Simulation summary

With PBEsol, we obtain for a nitrogen-for-carbon substitution (N$_{C}$) in SrFeCO$_{2}$ [#123] (16.7% N substitution) a D(E) averaged from about 0.4 eV below to about 0.4 eV above E$_{F}$ of 0.401 states/eV per atom, a spin polarisation in the vicinity of the Fermi level of -22.81 %, a net magnetic moment of the simulation cell (spin only) of 10.45 μ_B and a largest local magnetic moment (spin contribution) of 1.959 μ_B.
With LDA, we obtain for the intermetallic TaMnIrAl(110) surface [#216] (slab thickness = 6.4 Å) (remark: doubtful) a D(E) averaged from about 0.2 eV below to about 0.2 eV above E$_{F}$ of 1.091 states/eV per atom.
As measured, bulk HfO2 (monoclinic, P21/c) has a band gap of 5.7 eV. With PBEsol, we obtain for the (001) surface of orthorhombic-I HfO2 [Pbca] (5.0 Å film) a theoretical bandgap of 3.26 eV.
With r2SCAN, we obtain for the (110) surface of NbN [I41md] (13.4 Å film) a CBM depth below vacuum of 2.48 eV.
With PBEsol, we obtain for the intermetallic TiTaAl$_{2}$(110) surface [#47] (slab thickness = 9.3 Å) a D(E) averaged from about 0.2 eV below to about 0.2 eV above E$_{F}$ of 0.909 states/eV per atom.
Calculations on a copper-for-zinc substitution (Cu$_{Zn}$) in magnesium cadmium zinc oxide (MgCdZnO$_{3}$) [#156] (1/4 substitution) with PBE yield a lattice parameter a of 3.130 Å, a c-axis lattice parameter of 7.805 Å, an average bond length at the dopant site (6 nearest neighbors) of 2.202 Å and a relative change in mean atomic volume of 0.466 %.
With PBEsol, we obtain for a neutral B vacancy in RhB [P63/mmc] (32-atom cell) an average outward displacement of the defect's nearest neighbors of -0.023 Å and a maximum host-atom displacement Δr$_{max}$ of 0.157 Å.
With RPBE+D3, we obtain for the neutral nitrogen vacancy (V$_{N}$) (site 1 of 8) in GeSi$_{5}$N$_{8}$ [#6] (relative to the pure elements, supercell of 28 atoms) (remark: doubtful: it includes the strain energy of another functional's geometry) an E$_{f}$ of 5.10 eV.
With PBEsol, we obtain for the AlAsN$_{2}$O(010) surface [#9] (slab thickness = 8.7 Å) a CBM depth below vacuum of 4.27 eV.
Calculations on the GaBAsSb(11$\bar{2}$0) surface [#160] (slab thickness = 7.7 Å) with PBE+D3 yield an ionization potential (IP) of 4.82 eV.
With r2SCAN, we obtain for a neutral Rb vacancy in RbAgF3 [Pm-3m] (35-atom cell, from the pure elements) an E$_{f}$ of 5.12 eV.
With PBE, we obtain for As substituting for Ge in Si7Ge [P-43m] (1 in 4) a theoretical largest energy gap near the Fermi level of 0.262 eV and a theoretical gap between the highest occupied and lowest unoccupied levels of 0.000 eV.